Calculated properties

* Ru substituting for Si at the coincidence interface of C54 TiSi2(001) with Ru(0001), solute areal density 1/(0.79 nm²), lattice-matched with 1:3 surface cells at a relative rotation of 29.9°, Ru lattice strained 2% and 1.4%, lattice parameters ordered a < b < c: GGA-PBEsol (remark: not checked against measurements; an idealized interface, with no sites tried inside the Ru) segregation energy from a substitutional site in bulk TiSi2 (negative if bound) (most stable site) -0.93 eV